formula & case & functional & remark & E$_{ads}$ of the reactant (negative if bound) [eV] & ΔE (separated reactants → product) [eV] \\
\hline
amorphous SiO2 with 4.1 F per nm² & etch step (*O)2SiF2 + CH3F(g) → (*O)SiF3 + *OCH3 (CH3F breaking the Si-O back bond; once the site has reacted with 1 HF), at the Si that starts bonded to F at 1.56, F at 1.57, O at 1.60 and O at 1.60 Å, whose 1.60 Å bond breaks, 1.45 nm² cell & HSE06-D3(BJ)//r2SCAN+rVV10 & not checked against measurements; one patch of a glass that a learned potential made; one site of one small amorphous model; the surface is metastable, as it has a lower form & -0.27 & -0.39 \\